Simulation summary

trigonal Li$_{2}$RuBr$_{6}$ in #162, isolated sheet, 1-layer slab
functional: MACE-MPA-0 (machine-learned potential)
remark: doubtful: it includes the strain energy of another functional's geometry
formation energy: -0.99 eV/atom

monoclinic Mg$_{2}$Au$_{2}$Ag$_{3}$ in #12
functional: OFR2
remark: doubtful: it includes the strain energy of another functional's geometry
formation energy: -0.28 eV/atom

hexagonal Y$_{2}$Ir$_{6}$AlB$_{3}$ in #187
functional: r2SCAN
formation energy: -0.74 eV/atom

orthorhombic CuAg$_{3}$O$_{4}$ in #69
functional: PBEsol
formation energy: -0.25 eV/atom

tetragonal ordered Ti$_{4}$Mo$_{0.5}$W$_{0.5}$Rh$_{3}$ in #139
functional: PET-MAD-S 1.6 (machine-learned potential)
formation energy: -0.67 eV/atom

Al2AsBi in I-42d
functional: PBEsol
formation energy: -0.14 eV/atom

Sc2Mn2Fe3CoC2 in Fmmm
functional: PBEsol
formation energy: -0.24 eV/atom

LaYAg2O2 in Imma
functional: LAK
remark: doubtful: it includes the strain energy of another functional's geometry
formation energy: -2.19 eV/atom

tetragonal LiCd$_{2}$GaTe$_{4}$ in #121
functional: PET-MAD-S 1.6 (machine-learned potential)
formation energy: -0.68 eV/atom

monoclinic ordered AlP$_{0.8}$As$_{0.2}$ in #8
functional: r2SCAN
formation energy: -0.72 eV/atom

Pd6AuZn2 in Fmmm
functional: MACE-MPA-0 (machine-learned potential)
formation energy: -0.31 eV/atom

monoclinic Mg$_{2}$CdO$_{3}$ in #9
functional: MACE-MPA-0 (machine-learned potential)
formation energy: -2.20 eV/atom

orthorhombic SrCa$_{5}$Ni$_{3}$Si$_{9}$ in #38
functional: PBEsol
formation energy: -0.52 eV/atom

orthorhombic ZrTiGe in #46
functional: rMS-RPBEl
remark: doubtful: it includes the strain energy of another functional's geometry
formation energy: -0.68 eV/atom

tetragonal ordered Zn$_{0.5}$Cd$_{0.5}$SnAs$_{2}$ in #82
functional: MACE-MPA-0 (machine-learned potential)
formation energy: -0.16 eV/atom

tetragonal Y$_{4}$HfN$_{5}$ in #87
functional: PBEsol
formation energy: -1.88 eV/atom

cubic Y$_{2}$Ir$_{6}$B in #225
functional: r²SCAN+rVV10
remark: doubtful: it includes the strain energy of another functional's geometry
formation energy: -0.72 eV/atom

monoclinic ordered Mg$_{0.5}$Cd$_{0.5}$Te$_{0.25}$Se$_{0.75}$ in #5
functional: MACE-MPA-0 (machine-learned potential)
formation energy: -0.87 eV/atom

rhombohedral ordered In$_{0.2}$Ga$_{0.8}$P$_{0.2}$Sb$_{0.8}$ in #160
functional: PET-OMat-S (machine-learned potential)
formation energy: -0.11 eV/atom

hexagonal Sc$_{2}$RhGa$_{3}$ in #194
functional: PET-OMat-S (machine-learned potential)
formation energy: -0.73 eV/atom

orthorhombic ordered PbSnSe$_{0.5}$Te$_{0.25}$S$_{1.25}$ in #71
functional: LDA
remark: doubtful: it includes the strain energy of another functional's geometry
formation energy: -0.44 eV/atom

monoclinic ordered Cd$_{0.4}$Hg$_{0.4}$Zn$_{0.2}$S in #8
functional: r2SCAN
formation energy: -0.58 eV/atom

tetragonal WPd$_{3}$Cu$_{2}$ in #123
functional: MACE-MPA-0 (machine-learned potential)
formation energy: -0.10 eV/atom

Hf3ZrNi4Ga2Bi2 in C2
functional: r2SCAN
formation energy: -0.57 eV/atom

NbF4 in I4/mmm
functional: rVV10
formation energy: -3.06 eV/atom

monoclinic ordered BeZn$_{0.5}$Cd$_{0.5}$Si$_{2}$P$_{4}$ in #5
functional: PET-OMat-S (machine-learned potential)
formation energy: -0.23 eV/atom

Ir3PtB8 in Fmm2
functional: RPA@r²SCAN
formation energy: 0.03 eV/atom

CsBH4 in F-43m
functional: r²SCAN+rVV10
formation energy: -0.47 eV/atom
experimental value: CsBH4 (Fm-3m): formation enthalpy -264 kJ/mol (298 K)

monoclinic Ti$_{3}$Ta$_{2}$C$_{4}$ in #12
functional: HSE06
remark: doubtful: it includes the strain energy of another functional's geometry
formation energy: -0.94 eV/atom

La2Rh3Hg in R-3m
functional: optB88-vdW
remark: doubtful: it includes the strain energy of another functional's geometry
formation energy: -0.71 eV/atom

tetragonal Ba$_{4}$CuAgAu$_{2}$O$_{8}$ in #139
functional: r2SCAN
formation energy: -1.71 eV/atom

tetragonal Ag$_{2}$ZnSiO$_{4}$ in #82
functional: PBEsol
formation energy: -1.45 eV/atom